Calculated properties

Formula & Case & Functional & Remark & Result \\
\hline
α-cristobalite SiO$_2$(101) surface with 4.9 single silanol groups/nm² & reaction O-GaEt2* + N2O → O-GaEt(OEt)* + N2 (oxidant's insertion; following O-H* + GaEt3 → O-GaEt2* + C2H6; the grafted Ga is bonded to one O and one OH of the surface), in-plane supercell area of 1.63 nm² & HSE06-D3(BJ)//r²SCAN+rVV10 & - & calculated gap between the highest occupied and lowest unoccupied levels of the unreacted thin slab (surface states included) 5.45 eV; slab HOMO energy vs. vacuum before reaction -6.72 eV; energy of the slab's lowest unoccupied state relative to the vacuum level before reaction -1.28 eV; calculated band gap E$_g$ of the thin slab with surface states at the transition-state geometry 2.61 eV; calculated E$_{gap}$ (thin slab, incl. surface states, after reaction, any gas product removed) 6.16 eV; position of the slab's highest filled level on the vacuum scale following the reaction and release of any volatile product -7.30 eV \\
H-terminated Si(111) (one H per surface Si atom) & reaction Si-H* + Ti(NMe2)4 → Si-Ti(NMe2)3* + HNMe2 (ligand exchange on a hydrogen-ended surface), in-plane supercell area of 1.15 nm² & r²SCAN+rVV10 & its k-points omit Γ, so the gap may be too wide & calculated gap between the highest occupied and lowest unoccupied levels of the unreacted thin slab (surface states included) 1.43 eV; calculated E$_{gap}$ (thin slab, incl. surface states, after reaction, any gas product removed) 1.42 eV \\
fluorinated w-ZnO(0001) bearing 5.6 bridging F per nm² & etch step *ZnF + *O + HF(g) + H2O(g) → *ZnF-F + *O-H + H2O(g), where F is shared with Zn and Zn (HF splitting its H-F bond over ZnF and O, with H2O as the proton's relay), before the step, one O at the site has bonded Zn neighbors at 1.94, 2.01, 2.04 and 2.05 Å, simulation cell area 1.08 nm² & HSE06-D3(BJ)//r²SCAN+rVV10 & the polar slab has an unscreened field & calculated gap between the highest occupied and lowest unoccupied levels of the thin slab before reaction, including surface states 2.91 eV; slab HOMO energy vs. vacuum before the reaction step -7.64 eV; slab LUMO energy vs. vacuum before the reaction step -4.73 eV; calculated thin-slab E$_{gap}$ incl. surface states after reaction and desorption of any volatile product 2.95 eV; highest occupied eigenvalue of the reacted slab, referenced to the vacuum level, with no gas-phase products present -7.78 eV; E$_{LUMO}$ − E$_{vac}$ of the slab (after the step, any gaseous product desorbed) -4.83 eV \\
H-terminated Ge(111) (one H per surface Ge atom) & etch step (*Ge)SiH2Cl + HF(g) → *GeH + SiH2ClF(g) (HF breaking the last Si-Ge back bond), simulation cell of 1.25 nm² & r²SCAN+rVV10 & its k-points omit Γ, so the gap may be too wide & calculated gap between the highest occupied and lowest unoccupied levels of the thin slab before reaction, including surface states 1.49 eV; calculated energy gap E$_g$ of the thin slab with its surface states at the transition state 1.50 eV; calculated thin-slab E$_{gap}$ incl. surface states after reaction and desorption of any volatile product 1.49 eV \\
β-Si3N4(0001) with 6.0 NH2 and 6.0 NH per nm² & reaction N-SiH2(NHtBu)* + NH2 → N-SiH(NHtBu)* + NH3 (hydrogen abstraction by a radical; following N-H* + SiH2(NHtBu)2 → N-SiH2(NHtBu)* + tBuNH2; the grafted Si is bonded to one NH of the surface), 1.50 nm² cell & r²SCAN+rVV10 & - & calculated gap between the highest occupied and lowest unoccupied levels of the unreacted thin slab (surface states included) 3.77 eV; calculated band gap E$_g$ of the thin slab with surface states at the transition-state geometry 1.87 eV; calculated E$_{gap}$ (thin slab, incl. surface states, after reaction, any gas product removed) 2.21 eV \\
α-Al$_2$O$_3$(0001) fluorinated to 5.1 terminal F and 5.1 bridging F per nm² & etch step *AlF2 + *O + HF(g) + HF(g) → *AlF2-F + *O-H + HF(g) (HF splitting its H-F bond over AlF2 and O, with a second HF as the proton's relay), simulation cell of 1.37 nm² & HSE06-D3(BJ)//r²SCAN+rVV10 & - & calculated gap between the highest occupied and lowest unoccupied levels of the thin slab before reaction, including surface states 7.61 eV; slab HOMO energy vs. vacuum before the reaction step -11.19 eV; slab LUMO energy vs. vacuum before the reaction step -3.59 eV \\
H-terminated Si$_{0.5}$Ge$_{0.5}$(100)-(2×1) with one H per dimer atom & etch step (*Ge)(*Si)Ge(OH)2 + H2O(g) → (*Ge)Ge(OH)3 + *SiH (H2O breaking the Ge-Si back bond; once the site has reacted with 1 H2O), reacting Ge with initial Ge–O 1.79, 1.80 Å, Ge–Si 2.40 Å and Ge–Ge 2.44 Å, 2.40 Å bond cleaved, 1.22 nm² supercell & HSE06-D3(BJ)//r²SCAN+rVV10 & its k-points omit Γ, so the gap may be too wide; one random arrangement of the alloy & calculated gap between the highest occupied and lowest unoccupied levels of the thin slab before reaction, including surface states 2.09 eV; slab HOMO energy vs. vacuum before the reaction step -5.30 eV; slab LUMO energy vs. vacuum before the reaction step -3.21 eV; calculated energy gap E$_g$ of the thin slab with its surface states at the transition state 1.68 eV; calculated gap between the highest occupied and lowest unoccupied levels of the thin slab with adsorbed products, including surface states 2.22 eV \\
hydroxylated m-HfO$_2$(-111) with 2.3 terminal and 2.3 bridging OH per nm² & reaction O-H* + AsCl3 → O-AsCl2* + HCl (first ligand exchange), in-plane supercell area of 1.31 nm² & HSE06-D3(BJ)//r²SCAN+rVV10 & the reference surface relaxed to a lower form; the surface rearranged as it relaxed & calculated gap between the highest occupied and lowest unoccupied levels of the unreacted thin slab (surface states included) 5.86 eV; slab HOMO energy vs. vacuum before reaction -7.52 eV; energy of the slab's lowest unoccupied state relative to the vacuum level before reaction -1.67 eV; calculated band gap E$_g$ of the thin slab with surface states at the transition-state geometry 5.23 eV; calculated E$_{gap}$ (thin slab, incl. surface states, after reaction, any gas product removed) 5.14 eV; position of the slab's highest filled level on the vacuum scale following the reaction and release of any volatile product -7.92 eV \\